Simulation summary

1. V_O–NH complex near the a-SiO2/β-Ga2O3(-201) interface, 1.0 Å on the β-Ga2O3 side of interface 1: r2SCAN (remark: one site in one model; a metastable level in HSE06; the passivant doesn't stay bonded at the defect; the same calculation in HSE06 missed its lab check) E(+1/0) − EV(β-Ga2O3) 0.42 eV